{"formula": "Al1 Ca1 Ge1", "sg": "P6̄m2, hexagonal", "xc": "r²SCAN, from the optical spectrum", "conduction-electron plasma energy [eV]": 4.42}
{"formula": "Ga1 Sc1", "sg": "Pm3̄m, cubic", "xc": "r²SCAN, from the optical spectrum", "conduction-electron plasma energy [eV]": 3.81}
{"formula": "Mg1 Os2 Zr1", "sg": "Fm3̄m, cubic", "xc": "r²SCAN+rVV10, from the optical spectrum", "conduction-electron plasma energy [eV]": 5.84}
{"formula": "Ga3 Sc1 Zn2", "sg": "P4mm, tetragonal", "xc": "r²SCAN, from the optical spectrum", "conduction-electron plasma energy [eV]": 5.25}